compound; symmetry; case; functional; result
SrMg3Zn12S16; No. 217; -; r2SCAN; energy of formation -1.1 eV per atom
WCu63; Fm-3m; -; r2SCAN; net moment 0.0 μB per atom
Zn2GaO2N; No. 36; -; HSE06; "theoretical least direct gap 2.62 eV; theoretical band gap with spin-orbit coupling 2.62 eV"
Ba3Ca2Si2N6; No. 15; -; HSE06; least vertical distance from the electrons' band to the next, near its edge, in HSE06, up to 5 eV 0.54 eV
DyRu2B; No. 62; (001) surface; RPBE; adsorption energy of whole N2 in RPBE -0.51 eV
GaGeSe; No. 166; -; r2SCAN+rVV10; energy of formation -0.4 eV per atom
Hf2NbPb; No. 123; -; r2SCAN; net moment 0.0 μB per atom
AgMg2GaTe4; No. 121; (110) surface; HSE06, as a correction to r2SCAN+rVV10; "ionisation energy by HSE06 5.92 eV; electron affinity by HSE06 at the most stable face 3.58 eV"